Simulation summary

wulfenite (lead molybdenum oxide) | r2SCAN (remark: the highest of several in any direction) | νLO(Γ) 893 cm^-1